First-principles data

GaPtSrGe$_2$ (space group I$\bar{4}$m2, No. 119) by r²SCAN → DOS(E$_F$) (with SOC) 0.25 per eV per atom